Computed values

We ran DFT-r2SCAN on BaAuGa2Si [Imm2] and found that its occupation n_4p per Ga atom is 2.4, its centre of gravity of the occupied Ga 4p states with respect to the Fermi energy is -3.41 eV, its occupation n_3p per Si atom is 3.2 and its centre of gravity of the occupied Si 3p states with respect to the Fermi energy is -3.16 eV.

When MoNbTa [I4mm, #107] is calculated with DFT-r2SCAN, the occupation n_5d per Ta atom is 3.9, the centre of gravity of the occupied Ta 5d states with respect to the Fermi energy is -1.90 eV, the occupation n_4d per Nb atom is 4.2, the centre of gravity of the occupied Nb 4d states with respect to the Fermi energy is -1.88 eV, the occupation n_4d per Mo atom is 5.3 and the centre of gravity of the occupied Mo 4d states with respect to the Fermi energy is -1.93 eV.

When Nb6Mo2Ga [P-3m1] is calculated with DFT-r2SCAN, the occupation n_4p per Ga atom is 2.3 and the centre of gravity of the occupied Ga 4p states with respect to the Fermi energy is -2.93 eV.

We ran DFT-r2SCAN on Ti4TaIn [C2/m] and found that its occupation n_5p per In atom is 2.7 and its centre of gravity of the occupied In 5p states with respect to the Fermi energy is -2.43 eV.

We ran DFT-r2SCAN on Ba₃Al₂P₄O₁₆ [P1̄, #2] and found that its occupation n_5p per Ba atom is 5.9, its band center ε_5p − E_VBM of occupied Ba states is -10.04 eV, its occupation n_3p per Al atom is 0.7, its band center ε_3p − E_VBM of occupied Al states is -5.19 eV, its occupation n_3p per P atom is 1.1 and its band center ε_3p − E_VBM of occupied P states is -4.91 eV.

We ran DFT-r2SCAN on FeTaAs [F4̄3m, #216] and found that its occupation n_5d per Ta atom is 4.0, its band center ε_5d − E_VBM of occupied Ta states is -2.49 eV, its occupation n_3d per Fe atom is 7.1, its band center ε_3d − E_VBM of occupied Fe states is -1.50 eV, its occupation n_4s per As atom is 1.5 and its band center ε_4s − E_VBM of occupied As states is -12.12 eV.

When BaB₂Se₄ [Cc, #9] is calculated with r2SCAN+rVV10, the occupation n_5p per Ba atom is 6.0, the band center ε_5p − E_VBM of occupied Ba states is -12.65 eV, the occupation n_2p per B atom is 2.4, the occupation n_4p per Se atom is 4.5 and the band center ε_4p − E_VBM of occupied Se states is -2.38 eV.

When Sn₂PtSr [Cmcm, #63] is calculated with DFT-r2SCAN, the occupation n_5d per Pt atom is 9.1, the centre of gravity of the occupied Pt 5d states with respect to the Fermi energy is -3.57 eV, the occupation n_5s per Sn atom is 1.5, the centre of gravity of the occupied Sn 5s states with respect to the Fermi energy is -7.62 eV, the occupation n_5p per Sn atom is 3.0 and the centre of gravity of the occupied Sn 5p states with respect to the Fermi energy is -2.88 eV.

We ran DFT-r2SCAN on Nb₂HfGe [Cmcm, #63] and found that its occupation n_5d per Hf atom is 3.0, its centre of gravity of the occupied Hf 5d states with respect to the Fermi energy is -2.14 eV, its occupation n_4d per Nb atom is 4.3, its centre of gravity of the occupied Nb 4d states with respect to the Fermi energy is -1.96 eV, its occupation n_4s per Ge atom is 1.3 and its centre of gravity of the occupied Ge 4s states with respect to the Fermi energy is -9.34 eV.

When YRhSb [P-62m] is calculated with DFT-r2SCAN, the occupation n_5p per Sb atom is 3.5 and the centre of gravity of the occupied Sb 5p states with respect to the Fermi energy is -3.81 eV.

When C₂₁H₁₄N₂O₃ [P1̄, #2] is calculated with r2SCAN+rVV10, the occupation n_2p per N atom is 3.2 and the band center ε_2p − E_VBM of occupied N states is -4.53 eV.

We ran DFT-r2SCAN on AlZr₆Te₂ [P6̄2m, #189] and found that its occupation n_4d per Zr atom is 3.2, its centre of gravity of the occupied Zr 4d states with respect to the Fermi energy is -1.98 eV, its occupation n_3p per Al atom is 2.4, its centre of gravity of the occupied Al 3p states with respect to the Fermi energy is -2.33 eV, its occupation n_5s per Te atom is 1.6 and its centre of gravity of the occupied Te 5s states with respect to the Fermi energy is -13.37 eV.

We ran r2SCAN+rVV10 on C₂₅H₃₁O₂Rh [P1, #1] and found that its occupation n_2p per O atom is 4.6 and its band center ε_2p − E_VBM of occupied O states is -4.75 eV.

When InAg₂Ca₅ [I4/mcm, #140] is calculated with DFT-r2SCAN, the occupation n_4d per Ag atom is 9.9, the centre of gravity of the occupied Ag 4d states with respect to the Fermi energy is -5.16 eV, the occupation n_5s per In atom is 1.7, the centre of gravity of the occupied In 5s states with respect to the Fermi energy is -5.28 eV, the occupation n_5p per In atom is 3.7 and the centre of gravity of the occupied In 5p states with respect to the Fermi energy is -1.19 eV.

When CuCa [R3̄m, #166] is calculated with r2SCAN+rVV10, the occupation n_3d per Cu atom is 9.9 and the centre of gravity of the occupied Cu 3d states with respect to the Fermi energy is -3.20 eV.

When SrRbF₃ [P4/mbm, #127] is calculated with DFT-r2SCAN, the occupation n_4p per Rb atom is 6.0, the band center ε_4p − E_VBM of occupied Rb states is -7.20 eV, the occupation n_2p per F atom is 5.8 and the band center ε_2p − E_VBM of occupied F states is -0.49 eV.

When IrRhNiSc [Pmmm, #47] is calculated with DFT-r2SCAN, the occupation n_5d per Ir atom is 8.0 and the centre of gravity of the occupied Ir 5d states with respect to the Fermi energy is -2.79 eV.

When Lu₂O₂Se [P3̄m1, #164] is calculated with DFT-r2SCAN, the occupation n_5d per Lu atom is 1.3, the band center ε_5d − E_VBM of occupied Lu states is -3.77 eV, the occupation n_4f per Lu atom is 14, the band center ε_4f − E_VBM of occupied Lu states is -3.75 eV, the occupation n_2p per O atom is 4.9 and the band center ε_2p − E_VBM of occupied O states is -3.90 eV.

When La3O4Te [P4/mmm] is calculated with DFT-r2SCAN, the occupation n_5s per Te atom is 1.8, the centre of gravity of the occupied Te 5s states with respect to the Fermi energy is -9.89 eV, the occupation n_5p per Te atom is 4.4 and the centre of gravity of the occupied Te 5p states with respect to the Fermi energy is -1.21 eV.

When CdBa₂PoO₆ [Fm3̄m, #225] is calculated with DFT-r2SCAN, the occupation n_2p per O atom is 5.2 and the band center ε_2p − E_VBM of occupied O states is -1.62 eV.

We ran r2SCAN+U on RuCo₂Sr₆O₁₂ [C2/m, #12] and found that its occupation n_3d per Co atom is 7.0, its centre of gravity of the occupied Co 3d states with respect to the Fermi energy is -3.48 eV, its occupation n_4d per Ru atom is 5.5, its centre of gravity of the occupied Ru 4d states with respect to the Fermi energy is -4.29 eV, its occupation n_2p per O atom is 5.1 and its centre of gravity of the occupied O 2p states with respect to the Fermi energy is -2.31 eV.

We ran r2SCAN+rVV10 on C13H8Co2MoO7 [P-1] and found that its occupation n_2p per C atom is 2.5, its band center ε_2p − E_VBM of occupied C states is -5.36 eV, its occupation n_2p per O atom is 4.4 and its band center ε_2p − E_VBM of occupied O states is -5.65 eV.

We ran r2SCAN+U on Na2CrTi3(PO4)6 [P1] and found that its occupation n_3d per Cr atom is 3.9, its band center ε_3d − E_VBM of occupied Cr states is -3.26 eV, its occupation n_3d per Ti atom is 1.9, its band center ε_3d − E_VBM of occupied Ti states is -4.18 eV, its occupation n_3p per P atom is 1.0 and its band center ε_3p − E_VBM of occupied P states is -5.38 eV.

We ran DFT-r2SCAN on Pr4Ga2O9 [P21/c] and found that its occupation n_5d per Pr atom is 1.2, its band center ε_5d − E_VBM of occupied Pr states is -1.83 eV, its occupation n_4s per Ga atom is 0.5, its band center ε_4s − E_VBM of occupied Ga states is -4.89 eV, its occupation n_4p per Ga atom is 0.8 and its band center ε_4p − E_VBM of occupied Ga states is -2.68 eV.

We ran r2SCAN+rVV10 on C8H20I4N2O2Pb [C2/c] and found that its occupation n_2p per N atom is 3.3, its band center ε_2p − E_VBM of occupied N states is -8.42 eV, its occupation n_1s per H atom is 0.6, its band center ε_1s − E_VBM of occupied H states is -6.30 eV, its occupation n_6s per Pb atom is 2.0 and its band center ε_6s − E_VBM of occupied Pb states is -7.04 eV.

When C₁₃H₁₄Cl₂CoN₂ [Imm2, #44] is calculated with r2SCAN+rVV10, the occupation n_2p per N atom is 4.0, the band center ε_2p − E_VBM of occupied N states is -6.71 eV, the occupation n_1s per H atom is 0.6, the band center ε_1s − E_VBM of occupied H states is -6.24 eV, the occupation n_3d per Co atom is 7.3 and the band center ε_3d − E_VBM of occupied Co states is -2.03 eV.

When CrMn3Ga2C2 [P3m1] is calculated with DFT-r2SCAN, the occupation n_3d per Cr atom is 5.1, the centre of gravity of the occupied Cr 3d states with respect to the Fermi energy is -2.53 eV, the occupation n_3d per Mn atom is 5.6, the centre of gravity of the occupied Mn 3d states with respect to the Fermi energy is -2.94 eV, the occupation n_4s per Ga atom is 1.2 and the centre of gravity of the occupied Ga 4s states with respect to the Fermi energy is -6.81 eV.

When C₁₆H₁₆Cl₂GaNO₃ [P1̄, #2] is calculated with r2SCAN+rVV10, the occupation n_2p per N atom is 3.4, the band center ε_2p − E_VBM of occupied N states is -5.63 eV, the occupation n_1s per H atom is 0.6, the band center ε_1s − E_VBM of occupied H states is -5.86 eV, the occupation n_4s per Ga atom is 0.7 and the band center ε_4s − E_VBM of occupied Ga states is -7.04 eV.

We ran DFT-r2SCAN on Ba2Fe4CP3 [Amm2] and found that its occupation n_3p per P atom is 4.2 and its centre of gravity of the occupied P 3p states with respect to the Fermi energy is -3.99 eV.

We ran DFT-r2SCAN on Mg7Ag [I4/mmm] and found that its occupation n_4d per Ag atom is 9.9 and its centre of gravity of the occupied Ag 4d states with respect to the Fermi energy is -5.27 eV.

When InPd₁₂Y₄ [Im3̄m, #229] is calculated with DFT-r2SCAN, the occupation n_5p per In atom is 2.2 and the centre of gravity of the occupied In 5p states with respect to the Fermi energy is -3.30 eV.

We ran DFT-r2SCAN on Ga₄Sc₂Y [Immm, #71] and found that its occupation n_4d per Y atom is 2.0, its centre of gravity of the occupied Y 4d states with respect to the Fermi energy is -2.07 eV, its occupation n_3d per Sc atom is 1.7, its centre of gravity of the occupied Sc 3d states with respect to the Fermi energy is -1.40 eV, its occupation n_4s per Ga atom is 1.0 and its centre of gravity of the occupied Ga 4s states with respect to the Fermi energy is -6.75 eV.